At the DFT-LDA level, tetragonal Zr$_{2}$V$_{3}$C$_{2}$N$_{3}$ [I4mm, No. 107] (remark: doubtful: it includes the strain energy of another functional's geometry) shows a heat of formation of -1.11 eV atom⁻¹.
According to SCAN, trigonal Si$_{5}$C$_{4}$Ge [P3m1, No. 156] (remark: doubtful: it includes the strain energy of another functional's geometry) has a heat of formation of -0.03 eV atom⁻¹.
At the rev-vdW-DF2 level, PbCr2SnO6 [P4mm] shows a heat of formation of -1.71 eV atom⁻¹.
According to PBE+D3(BJ), trigonal SnReS$_{2}$Se$_{2}$ [P3m1, No. 156] has a heat of formation of -0.16 eV atom⁻¹.